First-principles data

| Formula | System | Functional | Remark | Result |
|---|---|---|---|---|
| P63mc ZnO containing 2.6×10²¹ cm⁻³ of Hf_Zn substitutional defects (6.25% of Zn sites) | periodic array of neutral dopants, at the undoped r2SCAN lattice, no spin-orbit coupling | TASK on r2SCAN geometries | not checked against measurements | εF − εc for the undoped host with a jellium background at matched electron concentration 2.439 eV |
| P42/mnm phase of SnO₂ in which tungsten substitutes for 2.08% of the tin atoms (5.7×10²⁰ dopants per cm³) | periodic array of neutral dopants, at the undoped r2SCAN lattice, no spin-orbit coupling | LAK on r2SCAN geometries | not checked against measurements | electron Fermi energy (EF − Ec) from the unperturbed host band structure at the same carrier concentration 0.861 eV; Fermi-level density of states N(EF) for the same number of electrons in rigid host bands 1.2e+21 per eV per cm³ |
| β-Ga2O3 (C2/m) with Nb on 8.33% of the Ga sites (3.2×10²¹ cm⁻³) | periodic array of neutral dopants, site beside 6 O, at the undoped r2SCAN lattice, site symmetry m, no spin-orbit coupling | r²SCAN | not checked against measurements; dopant states pin the Fermi level, so the carrier count is an estimate | electron Fermi energy (EF − Ec) from the unperturbed host band structure at the same carrier concentration 0.791 eV; Fermi-level density of states N(EF) for the same number of electrons in rigid host bands 1.3e+21 per eV per cm³ |
| monoclinic β-Ga₂O₃ (C2/m) with 1.67% of the O atoms replaced by Cl (9.5×10²⁰ cm⁻³) | periodic array of neutral dopants, site beside 3 Ga (1 of them tetrahedral), at the undoped r2SCAN lattice, no spin-orbit coupling | r²SCAN | not checked against measurements | EF − E_CBM 1.036 eV |